DFT results

| Formula | Symmetry | Theory | Modulus of rigidity [GPa] | Modulus of elasticity [GPa] | Poisson's coefficient ν | ρ_calc [g/cm³] | Bulk modulus [GPa] | Universal elastic anisotropy index |
|---|---|---|---|---|---|---|---|---|
| LiBa3Ir2O9 | P63/mmc | r²SCAN | 40.0 | 104 | 0.31 | 7.58 | 89.3 | 0.49 |
| orthorhombic Au1 La1 Se3 Sr1 | Cmcm | r²SCAN+rVV10 | 14.4 | 39.4 | 0.37 | 6.82 | 49.6 | 15 |